First-principles data

Within HSE06 ΔSCF on r²SCAN+rVV10 geometries, a surface Hf atom (bonded to 6 O, and to O of the adsorbate; 1.8 Å below the adsorbate-free surface's top heavy atom; one of 2 alike) beside reacted HCOOH (split into CHO2 (on Hf) and H (on O)) on hydroxylated monoclinic HfO2(-111) surface (2.3 terminal OH/nm², 2.3 bridging OH/nm²) (areal coverage of 0.76 per square nanometer) (remark: its lab check passed, but had no case like this; other products may be lower; less sure for a transition metal in a compound) is found to have a Hf 4f7/2 core-level shift with respect to the substrate line of 0.17 eV.